Calculated properties

Co1 Fe5 in Cmmm, #65, (100) surface | r2SCAN | specific surface energy 2.60 J/m^2
fluorite-type SrCl2 in Fm-3m, (111) surface | r2SCAN+rVV10 | specific surface energy 0.31 J/m^2
CaPt4Ga2 in I4/mmm, (312) surface | r2SCAN | specific surface energy 0.82 J/m^2
Ga7 Ho1 Ni5 in Imm2, #44, (110) surface, no spin | r2SCAN | specific surface energy 1.49 J/m^2
Al6 La2 Ni1 Si4 in R-3m, #166, (10-14) surface, no spin | r2SCAN | specific surface energy 1.11 J/m^2
A15 Mo3Si in Pm-3n, (111) surface | r2SCAN+rVV10 | specific surface energy 3.39 J/m^2
SmGeO in R-3m, (01-15) surface | r2SCAN | specific surface energy 0.99 J/m^2
CsCl-type TiRu, (111) surface | r2SCAN | specific surface energy 3.10 J/m^2
spinel AlV2O4 in Fd-3m, #227, (312) surface | r2SCAN | specific surface energy 2.14 J/m^2
Ni1 Pr1 Zn1 in P-62m, #189, (10-12) surface, no spin | r2SCAN | specific surface energy 1.08 J/m^2
Ti2Te in Pnma, (101) surface | r2SCAN | specific surface energy 1.01 J/m^2
Pd5 Y2 Zn5 in Pmmm, #47, (111) surface | r2SCAN | specific surface energy 1.39 J/m^2
SrAg2GeSe4 in I222, (010) surface | r2SCAN+rVV10 | specific surface energy 0.39 J/m^2
Zr5CuSn3 in P63/mcm, (10-10) surface | r2SCAN | specific surface energy 1.44 J/m^2
C4 Ir1 Sc3 in C2/m, #12, (110) surface | r2SCAN | specific surface energy 1.60 J/m^2
As1 Cd1 P1 Si1 in I2_12_12_1, #24, (013) surface | r2SCAN+rVV10 | specific surface energy 0.90 J/m^2
Cd2 Ge1 P4 Sn1 in I-4, #82, (110) surface | r2SCAN+rVV10 | specific surface energy 0.84 J/m^2
Fe7 O32 P8 Sc1 in P1, #1, (010) surface | r2SCAN+U | specific surface energy 0.57 J/m^2
Co1 Cu2 O4 in Fd-3m, #227, (311) surface | r2SCAN+U+rVV10 | specific surface energy 1.53 J/m^2
Ti3P-type La3Ge in P42/n, (120) surface | r2SCAN | specific surface energy 0.80 J/m^2
UWC2 in Pnma, (012) surface | r2SCAN | specific surface energy 2.54 J/m^2
Dy1 In1 Pt2 in P6_3/mmc, #194, (10-12) surface | r2SCAN | specific surface energy 1.28 J/m^2
Sc2OsPt in Fm-3m, (331) surface | r2SCAN | specific surface energy 2.13 J/m^2
As4 Mo1 Ta4 in I4/m, #87, (210) surface | PBEsol | specific surface energy 1.47 J/m^2